Compound, Symmetry, Case, Functional, Remark, ΔEf [eV]
Ti2AlC MAX phase, P6_3/mmc, "neutral Al_C, 32-atom cell, from the pure elements", GGA-PBE, -, 6.08
monoclinic HfSSe, Pm, "neutral Se_S (site 3 of 4), 24-atom cell, from the pure elements", PBE+D3(BJ), doubtful, 0.57